First-principles data

La<sub>4</sub>CuGaP<sub>2</sub>F<sub>2</sub> (space group P6<sub>3</sub>/mmc); DFT (r2SCAN); surface energy of the lowest termination of the easiest face: 0.53 J/m²; work function of the lowest termination of the easiest face: 1.81 eV
RbY2ThSb2Te2 (space group R-3m); r2SCAN+rVV10; surface energy of the lowest termination of the easiest face: 0.51 J/m²